{"compound": "ordered In0.75Ga0.25As0.25Sb0.75", "space_group": "R3m, rhombohedral", "system": "cadmium at the indium position (CdIn) (next to 3 As and 1 Sb), site fraction 1/12", "method": "r²SCAN", "ΔE_sub [eV]": 0.53}